Simulation summary

| Formula | Space group | Method | Remark | Result |
|---|---|---|---|---|
| C₁₁H₉N₅O | P2₁ | r²SCAN+rVV10 | - | mean C Bader volume 9.1 Å³; mean H Bader volume 5.8 Å³; mean O Bader volume 18.4 Å³; mean N Bader volume 14.0 Å³ |
| Mg2PtAl3 | P63/mmc | r2SCAN | metallic, and in good metals electrons carry most of the heat | Pugh's ductility index (B/G) 1.72; speed of longitudinal sound waves 5.84 km/s; transverse wave speed c_T 3.35 km/s; Debye velocity 3.72 km/s; T_Debye 431 K; theoretical minimum κ_L 1.1 W/m-K |